Computed values

| Compound | Space group | Method | Remark | Result |
|---|---|---|---|---|
| rhombohedral KAcS₂ | R3̄m, No. 166 | an optimally tuned hybrid (PBE-based, with a spin-orbit correction) | - | calculated excess of the least direct gap over the band gap, by the optimally tuned hybrid 0.11 eV |
| monoclinic NbTe₄Br | C2/c, No. 15 | r2SCAN+D4 | - | mean electron mass 0.70 electron masses |
| orthorhombic Nd₂WO₆ (neodymium oxytungstate) | P2₁2₁2₁, No. 19 | DFT-r2SCAN | without LO-TO splitting | top optical phonon 830 cm⁻¹ |
| tetragonal PtCdIn | I4/mmm, No. 139 | DFT-PBE | - | volume 22.4 Å³ per atom |
| elpasolite Cs₂KBiCl₆ | - | r2SCAN+rVV10 | - | net moment 0.00 μB per atom |
| NaTlCl3 | R3 | DFT-r2SCAN | - | electronic permittivity 3.28 |
| tetragonal Pd₄SiTe | P4/mmm, No. 123 | DFT-r2SCAN | - | share of sunlight that a flat surface absorbs 37 %; plasmonic quality −ε1/ε2 at 633 nm 0.44; reflectance at 633 nm 57 %; transmittance of daylight through a film 10 nm thick 38 %; contrast of the reflectance between polarisations at 633 nm 15 points |
| PrMgPdZn3 | R3m | a learned potential, Reuss's bound at 300 K, on a structure that the potential relaxed and DFT didn't | - | Reuss bulk modulus at 300 K by a learned potential 76.8 GPa |
| elpasolite K₂NaInF₆ | - | HSE06, of the electrons alone, at long wavelengths | - | birefringence 0.000; refractive index 1.390 |
| rhombohedral Nb₆V₇ | R3̄m, No. 166 | DFT-PBE | - | spin polarisation of the current, negative for the minority spin 0.0 % |
| monoclinic Gd₂Mo₂C₃ | C2/m, No. 12 | DFT-r2SCAN | - | net moment 0.00 μB per atom |
| monoclinic NaGeSbO₅ | C2/c, No. 15 | DD-r2SCANH with spin-orbit coupling | - | calculated band gap 5.83 eV |